DFT (PBEsol) gives monoclinic LuLi3Ag2 (C2/m, no. 12) (remark: doubtful: the cell and its end members may not have kept one structure) a ΔH_mix relative to LuAg5 (C2/m) and LuLi5 (C2/m) of -100.1 meV atom⁻¹.